Simulation summary

the elementary step Al(CH3CH(CH2)CH3)3Br* → Al(CH3CH(CH2)CH3)2Br* + CH3CH(CH2)CH3* over the Al–Sc-terminated (111) surface of Al3Sc was studied in harmonic transition-state theory on rev-vdW-DF2 (remark: this method missed its lab check on barriers), where its log10 of the forward rate constant in s⁻¹ (200 °C) equals 5.9, its log10 of the forward rate constant in s⁻¹ (300 °C) equals 7.1, its log10 of the forward rate constant in s⁻¹ (400 °C) equals 7.9 and its log10 of the backward rate constant in s⁻¹ (300 °C, per site at unit coverages) equals 1.8.